DFT results

orthorhombic SnFeH2 (Cmmm, #65) was studied in GGA-PBEsol, where its magnetic moment equals 0.49 μB/atom.